Simulation summary

Task: estimate the PBEsol result for MnCoSn2 (Fm-3m) (biaxially strained by -2.4% in the (111) plane, cell otherwise fixed) (remark: not the ground state; doubtful).
Answer: strain energy -8.198 meV/atom

Q: What does AM05 give for B6NSb5 (P3m1)?
A: The density of electronic states g(E) within roughly 0.4 eV on either side of the Fermi level is 0.102 states/eV per atom.

Task: estimate the PBEsol result for Hg2SSe (P3m1) (remark: doubtful: it includes the strain energy of another functional's geometry).
Answer: E_form -0.21 eV atom⁻¹

Q: What does MACE-MPA-0 (machine-learned potential) give for SrLa2SnO6 (R32)?
A: The volume per atom is 18.4 Å³ per atom.

Task: estimate the rigid-ion Morse (force field) result for GeSi2O6 (C2).
Answer: volume per atom 13.7 Å³ per atom

Q: What does PBEsol give for SnWO5 (Amm2) (biaxial ε∥ = +2%, (010) plane)?
A: The strain energy is 13.89 meV/atom and the half-trace of the in-plane stress tensor (compression negative) is 7.686 GPa.

Task: estimate the rev-vdW-DF2 result for ordered HfS1.5Se0.5 (P3m1).
Answer: E_form -1.63 eV atom⁻¹

Task: estimate the PBE+D3(BJ) result for CuAu-ordered Ga2AsSb (P-4m2).
Answer: bulk modulus 57 GPa

Q: What does SCAN give for Cr2MnAs3 (P-3m1)?
A: The density of electronic states g(E) within roughly 0.4 eV on either side of the Fermi level is 0.448 states/eV per atom, the spin polarisation of the electronic states near the Fermi level is 26.03 % and the maximum local spin moment is 3.337 μ_B.

Task: estimate the PBE result for RuCo3Si4 (R3) (+0.75% biaxial strain in the (0001) plane).
Answer: strain perpendicular to the (0001) plane -0.586 %

Q: What does MACE-MPA-0 (machine-learned potential) give for Fe3AlH (Pm-3m) (uniaxially strained by -1.6% along [110])?
A: The strain energy is 2.033 meV/atom and the uniaxial stress (+ tensile, − compressive) is -4.267 GPa.

Q: What does LDA give for VMo3N4 (P2/m)?
A: The E_form is -1.25 eV atom⁻¹.

Task: estimate the MACE-MPA-0 (machine-learned potential) result for ordered Sn0.5Si0.5O2 (C2) (biaxial ε∥ = -3%, (001) plane).
Answer: volume per atom 17.8 Å³ per atom

Q: What does PBE give for Eu3GaO (Pm-3m) (-1.5% uniaxial strain along [111])?
A: The maximum local spin moment is 6.592 μ_B, the strain energy is 1.363 meV/atom and the uniaxial stress (+ tensile, − compressive) is -1.106 GPa.

Task: estimate the PBEsol result for a nanosheet of HfNI (hafnium nitride iodide) (+1% in-plane biaxial strain).
Answer: lowest q = 0 optical phonon frequency ν_opt (minus sign if imaginary) 61.97 1/cm

Q: What does PBEsol give for InGaAl2O6 (Cm) (biaxially strained by +3% in the (010) plane, cell otherwise fixed)?
A: The ⟨dNN⟩ is 1.878 Å, the distance from gallium to the closest atom in its first coordination shell is 1.838 Å and the largest Ga–ligand distance in the first coordination shell is 1.909 Å.

Task: estimate the PBE result for HfZr2SiO8 (Pmm2).
Answer: me* 0.41 m_e

Task: estimate the PET-MAD-S 1.6 (machine-learned potential) result for Cd2SbI (P4/mmm).
Answer: polycrystalline shear modulus in the Voigt-Reuss-Hill approximation 13.86 GPa, isotropic Young's modulus in the Voigt–Reuss–Hill (VRH) scheme 37.22 GPa, stiffness matrix element C11 51.38 GPa, stiffness matrix element C12 48.77 GPa, stiffness matrix element C13 18.21 GPa and stiffness matrix element C33 82.05 GPa

Q: What does LDA give for CdSnP2 (cadmium tin phosphide) (R3m) (uniaxially strained by -2.4% along [1-100])?
A: The volume per atom is 24.5 Å³ per atom.

Q: What does PBEsol give for wurtzite zinc sulphide (P6_3mc) (B4-type starting model)?
A: The mass density is 4.221 g cm⁻³, the ⟨dNN⟩ is 2.317 Å, the cell length a is 3.778 Å, the lattice parameter c is 6.201 Å and the smallest separation between any zinc atom and another atom is 2.317 Å.
In experiments on ZnS (P63mc), the density is 4.09 g/cm³ (wurtzite 2H, X-ray density) and a = 3.814, c = 6.258 Å (wurtzite, metastable phase, stable above 1020 C).

Task: estimate the PBE+D3(BJ) result for 4H-tin diselenide (P6_3mc).
Answer: cell length a 3.839 Å, lattice parameter c 12.02 Å, mass density 5.990 g cm⁻³, ⟨dNN⟩ 2.732 Å, distance from selenium to the closest atom in its first coordination shell 2.730 Å and largest Se–ligand distance in the first coordination shell 2.735 Å
Experiment gives SnSe2 (trigonal, P-3m1) a density of 6.01 g/cm³.

Q: What does SevenNet-l3i5 (machine-learned potential) give for ZnGeN2 (zinc germanium nitride) (R3m)?
A: The lowest q = 0 optical phonon frequency ν_opt (minus sign if imaginary) is 121.4 1/cm.

Q: What does PBE give for CaZn2As2 (P-3m1)?
A: The E_form is -0.65 eV atom⁻¹.

Q: What does SevenNet-l3i5+D3(BJ) (machine-learned potential) give for ScCdInO4 (R3m) (remark: without LO-TO splitting)?
A: The maximum zone-center phonon frequency (no LO-TO splitting) is 577 1/cm.

Q: What does PBE give for a nanosheet of ScNbSe6 (remark: doubtful)?
A: The density of electronic states g(E) within roughly 0.2 eV on either side of the Fermi level is 0.307 states/eV per atom.

Task: estimate the LDA result for Hf3Mo3C2N4 (P3m1).
Answer: density of electronic states g(E) within roughly 0.4 eV on either side of the Fermi level 0.405 states/eV per atom

Q: What does PBEsol give for NiAs-type chromium monotelluride (P6_3/mmc) (biaxial ε∥ = -2%, (0001) plane)?
A: The strain perpendicular to the (0001) plane is 1.936 %.

Task: estimate the PBE result for HfZr2GeO8 (P-4m2).
Answer: me* 0.36 m_e

Task: estimate the WC result for elpasolite Cs2LiLuCl6 (remark: without LO-TO splitting).
Answer: maximum zone-center phonon frequency (no LO-TO splitting) 287 1/cm

Q: What does PET-OMat-S (machine-learned potential) give for Ba2TaSnO6 (P4/mmm)?
A: The volume per atom is 15.0 Å³ per atom.

Task: estimate the r2SCAN result for LaScBr4Cl2 (Pm) (uniaxially strained by -1.5% along [001]) (remark: doubtful: the cell may not be fully relaxed).
Answer: hole conductivity effective mass (directional harmonic mean) 2.168 m_e, strain energy 0.890 meV/atom and uniaxial stress (+ tensile, − compressive) -0.172 GPa

Task: estimate the PET-OMat-S (machine-learned potential) result for YNbCS (R3m).
Answer: volume per atom 16.0 Å³ per atom